DFT results

Crystal, Space group, Method, Remark, Enthalpy of formation [eV/atom]
Hg₆PbCdSe₈, "Pm, No. 6", PBEsol, -, -0.23
Mo₃Zn₂O₈, "P6₃mc, No. 186", PBEsol, doubtful: this method may have relaxed the cell to another structure than the given one, -1.83
IrFeV₄Ta₂, "Pm, No. 6", PET-OMat-S (machine-learned potential), -, -0.26
LuGaO₃, "Cmcm, No. 63", HSE06, -, -2.79